DFT results

Within transition-state theory on rev-vdW-DF2//r2SCAN+rVV10, the reaction O-H* + Y(MeCp)3 → O-Y(MeCp)2* + MeCpH (Y(MeCp)3 = tris(methylcyclopentadienyl)yttrium) on a-SiO<sub>2</sub> with an OH site density of 4.1 sites/nm² (1.45 nm² supercell, gas pressure 10 Pa) (remark: this method missed its lab check on sticking probabilities; one patch of a glass that a learned potential made; the slab has a lower form) is found to have an Arrhenius activation energy E<sub>a</sub> with the adsorbed state as initial state, T = 250 °C of 0.38 eV, a log10 of the rate constant from the adsorbed state in s⁻¹ at 250 °C of 9.2, a log10 of the reverse rate constant in s⁻¹ at 250 °C of 5.1 and a base-10 logarithm of the reactive sticking coefficient, 250 °C of -0.1.
The reaction C2H5S2* + H* → ethanedithiol at a full inhibitor layer of 1,2-ethanedithiol (bound by ethanedithiol + OH* → C2H5S2* + H2O; 3.3 per nm²) on a-HfO<sub>2</sub> with an OH site density of 6.7 sites/nm² (in-plane cell area 1.19 nm²) was studied in transition-state theory on HSE06-D3(BJ)//r2SCAN+rVV10 (remark: r2SCAN+rVV10 missed its lab check on layers' densities and losses; one patch of a glass that a learned potential made), where its Arrhenius activation energy of the forward reaction at 250 °C equals 0.82 eV, its log10 of the forward reaction rate constant in s⁻¹, T = 250 °C equals 5.8, its log10 of the reverse rate constant in s⁻¹ at 250 °C equals 11.4, its Arrhenius-form activation energy for release of the gaseous product from the surface at 250 °C equals 1.25 eV and its log10 k in s⁻¹ for the product desorption step at 250 °C equals 5.1.
The reaction AlH3(NMe3) → AlH2(NMe3)* + H* (AlH3(NMe3) = trihydrido(trimethylamine)aluminium) at a full inhibitor layer of (dimethylamino)trimethylsilane (bound by SiMe3(NMe2) → SiC5H14N* + ½ H2; 1.9 per nm²), less one molecule per cell, on pristine Ru(0001) (1.57 nm² supercell, gas pressure 10 Pa) was studied in transition-state theory on optB88-vdW//r2SCAN+rVV10 (remark: not checked against measurements; an unconfirmed saddle; assumes that the H is carried off; with estimated vibrations), where its lg(r<sub>net</sub> / s⁻¹) per site, competing pathways excluded, T = 150 °C equals 4.4, its lg(r<sub>net</sub> / s⁻¹) per site, competing pathways excluded, T = 250 °C equals 4.4 and its lg(r<sub>net</sub> / s⁻¹) per site, competing pathways excluded, T = 350 °C equals 4.3.
The reaction Ru(tmm)(CO)3 → Ru(tmm)(CO)2* + CO* (Ru(tmm)(CO)3 = tricarbonyl(trimethylenemethane)ruthenium) at a full inhibitor layer of 1,2,4-triazole (bound by triazole → C2H2N3* + ½ H2; 5.4 per nm²), less one molecule per cell, on pristine Cu(111) (1.48 nm² supercell, gas pressure 10 Pa) was studied in transition-state theory on optB88-vdW//r2SCAN+rVV10 (remark: not checked against measurements; a spectator ligand has slipped on or left its metal; from a constrained structure, not a true saddle; the inhibitors move aside, over an unknown barrier; with estimated vibrations), where its log10 of the rate constant from the adsorbed state in s⁻¹ at 250 °C equals -4.7.
Within r2SCAN+rVV10, the reaction C2H5S* + H2 → C2H6S + H* at a full inhibitor layer of diethyl sulfide (bound by Et2S → C2H5S* + C2H5*; 2.2 per nm²) on clean TiN(100) (in-plane cell area 1.78 nm²) is found to have a Bader charge on the reacting S atom in the transition state of -0.28 e.
Within r2SCAN+rVV10, the reaction MoCl5 → MoCl4* + Cl* at a full inhibitor layer of phenylphosphonic acid (bound by PhPO3H2 → PC6H6O3* + ½ H2; 2.0 per nm²) on bare W(110) (1.48 nm² cell) (remark: not checked against measurements) is found to have an energy change of reaction from isolated reactants to adsorbed products of -2.52 eV.